Within r2SCAN, the Ta_Al defect in alpha-alumina (μ_tot(q = 0) = 2 μB, μ_tot(q = -1) = 3 μB) (remark: such energies were too low in their lab check) is found to have a vertical emission energy for radiative electron capture at charge state 0 of 0.14 eV, a Franck-Condon photoionization energy for electron release from charge -1 of 2.27 eV, a vertical transition energy for radiative hole capture, initial charge state -1 of 4.88 eV and a vertical valence-band-to-defect transition energy, initial charge 0 of 7.01 eV.
Within HISS, Au on Zn's site in zinc-blende ZnSe (space group F-43m) (net spin 2 μB at charge +1 and 1 μB at charge 0) (remark: such values missed their lab check) is found to have a vertical emission energy for radiative electron capture at charge state +1 of 2.43 eV and a vertical valence-band-to-defect transition energy, initial charge +1 of 0.43 eV.
Within DD-r²SCAN, the Co_Al defect in rhombohedral lanthanum aluminate (space group R-3c, No. 167) (total spin moment of 0 μB in the 0 charge state and 1 μB in the -1 charge state, with a metastable structure in the -1 charge state) (remark: a lower electronic state was found; such values missed their lab check) is found to have a vertical emission energy for radiative electron capture at charge state 0 of 1.34 eV, a Franck-Condon photoionization energy for electron release from charge -1 of 4.20 eV, a vertical transition energy for radiative hole capture, initial charge state -1 of 2.04 eV and a vertical valence-band-to-defect transition energy, initial charge 0 of 4.90 eV.
Within HSE06, the N_O defect in HZO (space group Pc, No. 7) (at an O site coordinated by 2 Hf and 1 Zr (mean distance 2.11 Å), magnetic moment 1 μB in charge state 0 and 0 μB in charge state -1, metastable configuration in charge state -1) (remark: one charge is never the lowest (negative U); such energies were too low in their lab check) is found to have a vertical emission energy for radiative electron capture at charge state 0 of 2.12 eV and a Franck-Condon photoionization energy for electron release from charge -1 of 4.57 eV.
Ir on Zr's site in monoclinic ZrO2 (space group P21/c) (net spin 1 μB at charge -2 and 0 μB at charge -3) was studied in HISS (remark: one charge is never the lowest (negative U); such values missed their lab check), where its vertical emission energy for radiative electron capture at charge state -2 equals 0.27 eV and its Franck-Condon photoionization energy for electron release from charge -3 equals 2.33 eV.
N on O's site next to a vacancy of O in monoclinic HfO2 (space group P21/c) (on the O site with 4 Hf neighbours at a mean 2.20 Å and the O site with 3 Hf neighbours at a mean 2.08 Å, net spin 1 μB at charge +2 and 0 μB at charge +1, in a metastable form at charge +2) was studied in HISS (remark: one charge is never the lowest (negative U); the host also self-traps holes; such values missed their lab check), where its vertical transition energy for radiative hole capture, initial charge state +1 equals 0.11 eV and its vertical valence-band-to-defect transition energy, initial charge +2 equals 2.81 eV.
Cu on Ti's site in tetragonal SrTiO3 (space group I4/mcm) (net spin 1 μB at charge +2 and 0 μB at charge +1) was studied in HISS (remark: a lower electronic state was found; depends on the cell's size; may include a distortion of the host itself; such values missed their lab check), where its vertical emission energy for radiative electron capture at charge state +2 equals 1.58 eV and its vertical valence-band-to-defect transition energy, initial charge +2 equals 2.48 eV.
The Co_Ti defect in anatase titanium dioxide (space group I41/amd, No. 141) (total spin moment of 3 μB in the +2 charge state and 2 μB in the +1 charge state, with a metastable structure in the +2 charge state) was studied in r2SCAN (remark: the same atoms are lower as another defect; such energies were too low in their lab check), where its vertical emission energy for radiative electron capture at charge state +2 equals 1.73 eV.